PET-OMat-S (machine-learned potential) predicts that a Ta-for-Zr substitution in tetragonal ZrCoNiSi2 [I-4m2, No. 119] (1 in every 5 substituted) has a substitution energy E_sub of 1.6 eV.